Simulation summary

With PBE, we obtain for the (100) surface of HfNiSi2 [Pmn21] (7.7 Å film) an average nearest-neighbour interatomic distance of 2.432 Å, a vertical distance between the film's topmost and bottommost nuclei of 6.080 Å and a shortest nearest-neighbor distance of 2.307 Å.

Calculations on a (001)-oriented surface of orthorhombic titanium cobalt silicide (TiCoSi) [Pnma, orthorhombic] (3.4 Å slab) with PBE yield an average nearest-neighbour interatomic distance of 2.353 Å, a vertical distance between the film's topmost and bottommost nuclei of 2.054 Å and a shortest nearest-neighbor distance of 2.238 Å.

With PBE, we obtain for the (001) MnP-type ZrTe surface (3.5 Å slab) an average nearest-neighbour interatomic distance of 2.943 Å, a vertical distance between the film's topmost and bottommost nuclei of 2.541 Å and a shortest nearest-neighbor distance of 2.943 Å.

With PBEsol, we obtain for the (010) surface of CoPtAl2 [Pmc21] (10.3 Å film) an average nearest-neighbour interatomic distance of 2.415 Å, a vertical distance between the film's topmost and bottommost nuclei of 9.002 Å and a shortest nearest-neighbor distance of 2.347 Å.

Calculations on a (112̄0) slab of CoFe intermetallic (thickness ~9 Å, Ti replacing the outermost Fe atoms) with PBE (remark: doubtful: the cells may differ in a second way, such as a distortion that only some of them made, so their differences needn't come from the stated change) yield an average nearest-neighbour interatomic distance of 2.382 Å, a separation of the outermost nuclei along the surface normal of 8.475 Å and a nearest-neighbour separation between a substitutional atom and the host film of 2.422 Å.

Calculations on a (112̄0)-oriented surface of trigonal AgInSn intermetallic [P3m1, trigonal] (8.4 Å slab) with PBEsol yield an average nearest-neighbour interatomic distance of 2.832 Å, a vertical distance between the film's topmost and bottommost nuclei of 7.116 Å and a shortest nearest-neighbor distance of 2.755 Å.

Calculations on the (100) tetragonal ZrO₂ surface (3.6 Å slab) with PBE yield an average nearest-neighbour interatomic distance of 1.995 Å, a vertical distance between the film's topmost and bottommost nuclei of 1.892 Å and a shortest nearest-neighbor distance of 1.994 Å.

With PBEsol, we obtain for the (11-20) surface of MnFe3 [P-6m2] (6.1 Å film) (remark: doubtful) an average nearest-neighbour interatomic distance of 2.310 Å, a vertical distance between the film's topmost and bottommost nuclei of 4.703 Å and a shortest nearest-neighbor distance of 2.289 Å.

Calculations on the (010) orthorhombic GeSc₂SeTe₃ surface [Imm2, orthorhombic] (8.7 Å slab) with PBEsol yield an average nearest-neighbour interatomic distance of 2.695 Å, a vertical distance between the film's topmost and bottommost nuclei of 6.264 Å and a shortest nearest-neighbor distance of 2.550 Å.

Calculations on a (101̄0)-oriented surface of trigonal titanium molybdenum nitride (TiMoN₂) [P3̄m1, trigonal] (9.7 Å slab) with LDA yield an average nearest-neighbour interatomic distance of 2.064 Å, a vertical distance between the film's topmost and bottommost nuclei of 8.524 Å and a shortest nearest-neighbor distance of 1.959 Å.

Calculations on a (112̄0)-oriented surface of trigonal aluminum gallium arsenide (Al₂GaAs₃) [P3m1, trigonal] (4.0 Å slab) with PBEsol yield an average nearest-neighbour interatomic distance of 2.404 Å, a vertical distance between the film's topmost and bottommost nuclei of 2.505 Å and a shortest nearest-neighbor distance of 2.400 Å.

With PBE, we obtain for the (101̄0) wurtzite CdTe surface (12.1 Å slab) an average nearest-neighbour interatomic distance of 2.813 Å, a vertical distance between the film's topmost and bottommost nuclei of 9.969 Å and a shortest nearest-neighbor distance of 2.741 Å.